{"formula": "monoclinic SnPbGe2Se4", "sg": "Pm", "xc": "DFT-r2SCAN", "remark": "doubtful: it includes the strain energy of another functional's geometry", "SnGeSe2–PbGeSe2 mixing energy (Pmc21 endmembers as reference) [meV per atom]": 3.598}